Calculated properties

DFT-r2SCAN gives Nb-decorated (21-31) twin boundary in hcp Ru (substituting for Ru 2.4 Å from the boundary plane, one solute atom per 0.93 nm²) (remark: this method missed its lab check) a segregation energy ΔE_seg from a bulk Ru substitutional site (negative if bound) of -0.39 eV.
r2SCAN+rVV10 predicts that Zn at the CSL interface of Ru(0001) with two graphene layers (substituting on the most compressed Ru site, one solute atom per 0.82 nm², matched at 13:16 surface cells, rotated by 13.9°, graphene strained by -1% and -1%) (remark: not checked against measurements; an idealized interface, with no sites tried inside the graphene) has a segregation energy ΔE_seg from a bulk Ru substitutional site (negative if bound) of -0.70 eV.
DFT-r2SCAN predicts that Ni at the coincidence interface of Ru(0001) with N-terminated TiN(111) (substituting for Ru 0.8 Å from the interface plane, one solute atom per 1.01 nm², matched at 16:13 surface cells, rotated by 13.9°, TiN strained by 0.3% and 0.3%) (remark: not checked against measurements; an idealized interface, with no sites tried inside the TiN) has a segregation energy ΔE_seg from a bulk Ru substitutional site (negative if bound) of -0.46 eV.